At the r2SCAN level, the (001) surface of Pt2Ag [P21/m] (8.3 Å film) shows a density of states within about 0.2 eV of the Fermi level of 1.004 states/eV per atom.
According to HSE06, Cs3PtO4 [I4/mmm] (remark: doubtful: the cell's symmetry or starting geometry may have kept it from a lower structure) has a density of states within about 0.4 eV of the Fermi level of 0.661 states/eV per atom.
According to PBEsol, a (110) slab of Ag4Zn5Al [P4/mmm] (5.9 Å film) (remark: doubtful) has a density of states within about 0.2 eV of the Fermi level of 0.351 states/eV per atom.
According to HSE06+D3, an ultrathin sheet of ordered SnTe0.25S1.75 [P3m1] (2 layers) has a cleavage energy of 0.2 J/m2.
According to PBEsol, a (10-11) slab of Ca3Sn [P63/m] (12.4 Å film) has a surface energy of 0.9 J/m2.
At the HSE06 level, a (10-10) slab of BaCuO2 [P3121] (16.3 Å film) shows a calculated band gap of 0.0 eV.
At the OFR2 level, Al at the Sn position in Pd7Sn [Fm-3m] (1 in 4) shows a density of states within about 0.4 eV of the Fermi level of 1.113 states/eV per atom.
At the PBEsol level, the neutral La vacancy (14-fold site) in Mg3La4Ag [P4/mmm] (32-atom cell) shows a density of states within about 0.4 eV of the Fermi level of 1.048 states/eV per atom.
According to r2SCAN, a neutral Ga-on-As antisite defect (site 1 of 4) in Ga6AlAs7 [C2] (56-atom cell) has a mean outward shift of the defect site's first shell of neighbours of -0.013 Å and a largest shift of a host atom of 0.079 Å.
According to r2SCAN, the neutral Pd vacancy in Ca3Pd2Ag7 [C2/m] (36-atom cell) has a mean outward shift of the defect site's first shell of neighbours of -0.064 Å and a largest shift of a host atom of 0.119 Å.
According to LDA, As at the Ga position in Ta2GaC MAX phase (1 in 8) (remark: doubtful: it includes the strain energy of another functional's geometry) has a substitution energy of 0.3 eV.
At the HSE06 level, the (010) surface of La2In [Pnma] (8.3 Å film) shows a work function of 3.2 eV.